Computed values

compound & symmetry & functional & result \\
\hline
Ti6O7 & R-3 & r²SCAN & ΔH_f -2.83 eV per atom \\
AgAlP2S6 & P-31c & r²SCAN+rVV10 & theoretical density 3.18 g/cm3; E_hull (compound itself excluded from the hull) -13 meV/atom; E_coh 3.78 eV per atom \\